Calculated properties

We ran r²SCAN+rVV10 on Na2Sc2PaSe6 (C2/m) and found that its Sc 3d electron count per atom (filled states) is 1.6, its Pa 6d electron count per atom (filled states) is 2.5, its Pa 5f electron count per atom (filled states) is 1.8, its barycentre of the filled part of the Pa 5f band referenced to the valence band edge Ev is -1.13 eV, its Se 4p electron count per atom (filled states) is 4.7 and its barycentre of the filled part of the Se 4p band referenced to the valence band edge Ev is -3.31 eV.

We ran r2SCAN on monoclinic Zr₄TiBi (C2/c) and found that its Zr 4d electron count per atom (filled states) is 3.1, its centre of gravity of the occupied Zr 4d states with respect to the Fermi energy is -1.31 eV, its Ti 3d electron count per atom (filled states) is 2.9, its centre of gravity of the occupied Ti 3d states with respect to the Fermi energy is -1.10 eV, its Bi 6s electron count per atom (filled states) is 1.6 and its centre of gravity of the occupied Bi 6s states with respect to the Fermi energy is -11.56 eV.